r²SCAN run on amorphous In-Zn-O with In:Zn = 2:1, O atom (bonded to 3 In and 1 Zn; 2.87 Å from the defect) at interstitial H (charge -1; as a hydroxyl; nearest metals In at 2.5 Å, Zn at 2.6 Å, In at 2.7 Å, In at 2.9 Å and In at 2.9 Å) (remark: not checked against measurements; a learned potential made the glass; it may ionize in a larger cell; metals trap two of the electrons, and in HSE06 such forms are almost never as stable as charge +1; includes a lasting rearrangement of the glass; without the cell's charged background, about 0.2 eV higher per unit of positive charge; with the core hole its sign may differ) finished: initial-state chemical shift of the O 1s binding energy from its mean in the defect-free film = -0.03 eV, initial-state ΔBE(O 1s) vs. the same atom without the defect = 0.01 eV